DFT results

- AuPt5Pd12 (C2/m, monoclinic), 197Au Mössbauer spectroscopy: DFT-r2SCAN quadrupole splitting (Au) 0.08 mm/s, field gradient Vzz (Au) 0.76 ×10²¹ V/m², field gradient's asymmetry (Au) 0.25
- IrZr3Y3Te2 (P-62m, hexagonal), 193Ir Mössbauer spectroscopy: DFT-r2SCAN quadrupole splitting (Ir) 3.85 mm/s, field gradient Vzz (Ir) 24.9 ×10²¹ V/m², field gradient's asymmetry (Ir) 0.00
- SnAuCsS3 (C2/m, monoclinic), 197Au Mössbauer spectroscopy: r2SCAN+rVV10 quadrupole splitting (Au) -6.21 mm/s, field gradient Vzz (Au) -58.5 ×10²¹ V/m², field gradient's asymmetry (Au) 0.07
- AuSr2GeSi2 (Fmmm, orthorhombic), 197Au Mössbauer spectroscopy: DFT-r2SCAN quadrupole splitting (Au) 3.90 mm/s, field gradient Vzz (Au) 35.9 ×10²¹ V/m², field gradient's asymmetry (Au) 0.37
- Ti2Mn2Ir2ZnAl (P-4m2), 193Ir Mössbauer spectrum: DFT-r2SCAN quadrupole splitting (Ir) -0.47 mm/s, field gradient Vzz (Ir) -2.95 ×10²¹ V/m², field gradient's asymmetry (Ir) 0.38
- Au2Ag (P-3m1, trigonal), 197Au Mössbauer spectroscopy: DFT-r2SCAN quadrupole splitting (Au) -0.27 mm/s, field gradient Vzz (Au) -2.50 ×10²¹ V/m², field gradient's asymmetry (Au) 0.00
- BiAu2Ag (P4/mmm, tetragonal), 197Au Mössbauer spectroscopy: DFT-r2SCAN quadrupole splitting (Au) -1.09 mm/s, field gradient Vzz (Au) -10.3 ×10²¹ V/m², field gradient's asymmetry (Au) 0.00
- Al4Ir2La3 (C2/m, monoclinic), 193Ir Mössbauer spectroscopy: DFT-r2SCAN quadrupole splitting (Ir) 1.86 mm/s, field gradient Vzz (Ir) 11.1 ×10²¹ V/m², field gradient's asymmetry (Ir) 0.72
- Au4LaAs (F-43m, cubic), 197Au Mössbauer spectroscopy: DFT-r2SCAN quadrupole splitting (Au) -2.77 mm/s, field gradient Vzz (Au) -26.1 ×10²¹ V/m², field gradient's asymmetry (Au) 0.00
- IrAcH4 (C2/c, monoclinic), 193Ir Mössbauer spectroscopy: DFT-r2SCAN quadrupole splitting (Ir) 12.59 mm/s, field gradient Vzz (Ir) 81.6 ×10²¹ V/m², field gradient's asymmetry (Ir) 0.05
- AuLaSrTe3 (P2_1/m, monoclinic), 197Au Mössbauer spectroscopy: r2SCAN+rVV10 quadrupole splitting (Au) 0.79 mm/s, field gradient Vzz (Au) 7.43 ×10²¹ V/m², field gradient's asymmetry (Au) 0.12
- Ir2HfSc2 (P-3m1, trigonal), 193Ir Mössbauer spectroscopy: DFT-r2SCAN quadrupole splitting (Ir) -1.37 mm/s, field gradient Vzz (Ir) -8.91 ×10²¹ V/m², field gradient's asymmetry (Ir) 0.00
- Ba5Sr3Au2 (Ibam), 197Au Mössbauer spectrum: DFT-r2SCAN quadrupole splitting (Au) 0.09 mm/s, field gradient Vzz (Au) 0.79 ×10²¹ V/m², field gradient's asymmetry (Au) 0.57
- Au2Er5Sb (I4/mcm, tetragonal), 197Au Mössbauer spectroscopy: DFT-r2SCAN quadrupole splitting (Au) -1.98 mm/s, field gradient Vzz (Au) -17.5 ×10²¹ V/m², field gradient's asymmetry (Au) 0.65
- In3IrMg4 (P4/mmm, tetragonal), 193Ir Mössbauer spectroscopy: DFT-r2SCAN quadrupole splitting (Ir) 3.28 mm/s, field gradient Vzz (Ir) 21.3 ×10²¹ V/m², field gradient's asymmetry (Ir) 0.00
- VFeAu (I4mm), 197Au Mössbauer spectrum: DFT-r2SCAN quadrupole splitting (Au) -1.89 mm/s, field gradient Vzz (Au) -17.8 ×10²¹ V/m², field gradient's asymmetry (Au) 0.00